Calculated properties

trigonal ScAgGe (space group P31m), neutral Ag-on-Ge antisite (next to 3 Ag and 6 Sc), 27-atom cell
functional: rev-vdW-DF2
electronic DOS in a window of about ±0.4 eV centered on the Fermi energy: 0.417 states/eV per atom

(100)-oriented orthorhombic TeO3 surface (space group Pnma), 10.6 Å film
functional: DFT (PBE)
IP: 8.91 eV